Formula	Space group	Case	Functional	Remark	Result
petedunnite (CaZnSi2O6)	-	+2.25% shear strain between [100] and [010]	PET-OMat-S (machine-learned potential)	-	strain energy per atom 0.793 meV atom⁻¹; shear stress component 0.957 GPa
Ba1 O9 Sn3 Sr2	P4/mmm	+3% biaxial strain in the (001) plane, other dimensions held	GGA-PBEsol	-	strain energy per atom 25.29 meV atom⁻¹; avg. in-plane stress (+ = tension) 9.491 GPa
YScNi2Ga10	Pmmm	+3% shear strain between [100] and [001]	MACE-MPA-0 (machine-learned potential)	-	strain energy per atom 1.932 meV atom⁻¹; shear stress component 1.207 GPa
BaCl2	P-62m	-1% uniaxial strain along [0001]	GGA-PBEsol	-	strain energy per atom 0.403 meV atom⁻¹; uniaxial stress (+ tensile, − compressive) -0.394 GPa
Mo3 Nb1 S8	Imm2	-2.4% uniaxial strain along [100]	PBE+D3(BJ)	-	strain energy per atom 7.211 meV atom⁻¹; uniaxial stress (+ tensile, − compressive) -5.390 GPa
ordered WS1.5Se0.5	Cm	-2% biaxial strain in the (100) plane	PBE0	doubtful: it includes the strain energy of another functional's geometry	strain energy per atom 16.25 meV atom⁻¹
Ba3 O9 Ti2 Zr1	Pmm2	+3.6% biaxial strain in the (001) plane, other dimensions held	GGA-PBE	-	strain energy per atom 35.18 meV atom⁻¹; avg. in-plane stress (+ = tension) 10.51 GPa
BaSrZrTiO6	Pmm2	+1.5% uniaxial strain along [001], other dimensions held	GGA-PBE	-	strain energy per atom 1.251 meV atom⁻¹; uniaxial stress (+ tensile, − compressive) 2.138 GPa
Ag1 Li1	P3m1	+2% uniaxial strain along [11-20]	WC	doubtful	strain energy per atom 0.068 meV atom⁻¹
stannite-type Cu2HgGeS4	-	+0.75% biaxial strain in the (001) plane	GGA-PBEsol	-	strain energy per atom 0.545 meV atom⁻¹; avg. in-plane stress (+ = tension) 0.606 GPa
Pb3 S1 Se2	C2/m	+3.6% biaxial strain in the (001) plane, other dimensions held	SevenNet-0 (machine-learned potential)	-	strain energy per atom 21.10 meV atom⁻¹; avg. in-plane stress (+ = tension) 3.058 GPa
C4 Nb1 Ti3	Pmmm	+2.4% biaxial strain in the (001) plane, other dimensions held	GFN1-xTB (tight binding)	-	strain energy per atom 20.22 meV atom⁻¹; avg. in-plane stress (+ = tension) 13.40 GPa
C4 Ta1 Ti2 V1	C2/m	-4.5% biaxial strain in the (001) plane, other dimensions held	GFN1-xTB (tight binding)	-	strain energy per atom 88.30 meV atom⁻¹; avg. in-plane stress (+ = tension) -41.43 GPa
Sn3GeSi2	P3m1	+1% biaxial strain in the (10-10) plane	SevenNet-l3i5 (machine-learned potential)	-	strain energy per atom 1.527 meV atom⁻¹; avg. in-plane stress (+ = tension) 0.862 GPa
zinc silicate	I-42d	-3% biaxial strain in the (001) plane, other dimensions held	GGA-PBE	-	strain energy per atom 20.35 meV atom⁻¹; avg. in-plane stress (+ = tension) -8.991 GPa
Mo2SeTe3	-	sheet, +0.5% uniaxial strain along a shortest lattice vector	GGA-PBE	-	strain energy per atom 0.171 meV atom⁻¹; uniaxial stress (tension positive) 0.413 N/m